DFT results

| Formula | Space group | System | Method | Remark | Result |
|---|---|---|---|---|---|
| RbNdTe2 (rubidium neodymium telluride) | R-3m, No. 166 | - | r2SCAN + SOC | - | 600 K conductivity-to-relaxation-time ratio (undoped) 2.6e-05 ×10¹⁸ per Ω m s |
| PdAuZn6 intermetallic | C2/m, No. 12 | - | r²SCAN | - | zz component of the Au electric-field-gradient tensor in its principal axis system -8.38 ×10²¹ V/m²; asymmetry parameter η of the Au EFG tensor 0.93 |
| Pd6AuIn2 | C2/m | - | r²SCAN | - | zz component of the Au electric-field-gradient tensor in its principal axis system -2.36 ×10²¹ V/m²; asymmetry parameter η of the Au EFG tensor 0.65; Au quadrupolar coupling constant C_Q (absolute value) 31.2 MHz; highest zero-field quadrupole resonance frequency of the Au nuclei 16.7 MHz |
| NaBiCu2F8 (sodium bismuth copper fluoride) | I422, No. 97 | - | r²SCAN | - | square root of the c-axis mean-square displacement (MSD) of Na at 298 K 0.126 Å; 298 K rms displacement ⟨u_⊥c²⟩^(1/2) of sodium atoms 0.119 Å; square root of the c-axis mean-square displacement (MSD) of Bi at 298 K 0.079 Å; 298 K rms displacement ⟨u_⊥c²⟩^(1/2) of bismuth atoms 0.087 Å; square root of the c-axis mean-square displacement (MSD) of Cu at 298 K 0.091 Å; 298 K rms displacement ⟨u_⊥c²⟩^(1/2) of copper atoms 0.103 Å |
| CaAuSi2 | P21/m | - | r²SCAN | - | zz component of the Au electric-field-gradient tensor in its principal axis system 23.5 ×10²¹ V/m²; asymmetry parameter η of the Au EFG tensor 0.94 |
| MgS (magnesium sulfide) | R3m, No. 160 | holes | r2SCAN + SOC | - | maximum PF/τ at 300 K with a Seebeck coefficient of at least 100 μV/K in magnitude 8.9 ×10¹⁰ W/(m K² s) |
| SrPtZn2Sn | Imm2 | - | r²SCAN | - | zz component of the Pt electric-field-gradient tensor in its principal axis system 11.6 ×10²¹ V/m²; asymmetry parameter η of the Pt EFG tensor 0.16 |
| ScIrAl intermetallic | Pnma, No. 62 | 193Ir Mössbauer parameters | r²SCAN | - | Ir quadrupole splitting 3.46 mm/s; zz component of the Ir electric-field-gradient tensor in its principal axis system 22.1 ×10²¹ V/m²; asymmetry parameter η of the Ir EFG tensor 0.28 |
| C10H14AuF3N5O2P | P-1, No. 2 | 197Au Mössbauer parameters | r2SCAN+rVV10 | - | Au quadrupole splitting -7.67 mm/s; zz component of the Au electric-field-gradient tensor in its principal axis system -72.2 ×10²¹ V/m²; asymmetry parameter η of the Au EFG tensor 0.09 |
| MgNb3Fe8 intermetallic | R3m, No. 160 | - | r2SCAN + SOC | - | MAE per unit volume 0.16 MJ/m³; magnetic anisotropy ΔE 0.021 meV per magnetic atom; μ₀H_a 0.37 T; κ (magnetic hardness) 0.40; theoretical maximum energy product 222 kJ/m³ |
| RbAuI2Br2 | P21/c, No. 14 | - | r2SCAN+rVV10 | - | Au quadrupolar coupling constant C_Q (absolute value) 112 MHz; highest zero-field quadrupole resonance frequency of the Au nuclei 56.9 MHz |
| AgInW2O8 (silver indium tungsten oxide) | P2/c, No. 13 | In antisite on the Ag site (In_Ag), in the growth that favours it most | r2SCAN with HSE06 band edges | further charges may be stable | formation energy at the VBM for charge state +1 -0.21 eV |
| Co2B | I4/mcm | - | r2SCAN + SOC | - | magnetic anisotropy ΔE -0.18 meV per magnetic atom |
| Pd14CuAu intermetallic | Amm2, No. 38 | - | r2SCAN + SOC | - | MAE per unit volume 0.17 MJ/m³; magnetic anisotropy ΔE 0.018 meV per magnetic atom |
| Mn2CoRh | Imm2 | - | r2SCAN + SOC | - | orbital moment per Rh atom (M ∥ a) 0.004 μ_B; orbital moment of Rh for c-axis magnetisation 0.004 μ_B |
| BaWO4-II | - | W-site Ta (Ta_W), site 4e at 0.01 0.16 0.42, in the growth that favours it most | r2SCAN with HSE06 band edges | further charges may be stable | formation energy at the VBM for charge state 0 1.81 eV; formation energy at the VBM for charge state -1 3.04 eV |